DFT results

InGaZnO4 in a low-density amorphous state at 5.53 g/cm³, hydroxyl's O at interstitial H (charge +1)
functional: LAK ΔSCF on r2SCAN geometries
remark: a learned potential made the glass; without the cell's charged background, about 0.2 eV higher per unit of positive charge; some sites aren't minima in HSE06; some sites include a lasting rearrangement of the glass
average O 1s binding energy shift of the 3 O atoms coordinated by 3 In, with respect to the O average in the defect-free film: 1.41 eV
site-averaged oxygen 1s core-electron binding energy shift (ΔCEBE) for the 4 sites bonded to 1 indium and 1 gallium atoms, relative to the oxygen mean in the defect-free film: 1.82 eV
mean O 1s core-level binding-energy shift over the 3 sites bonded to 1 In, 1 Ga and 1 Zn (relative to the O mean in the defect-free film): 1.90 eV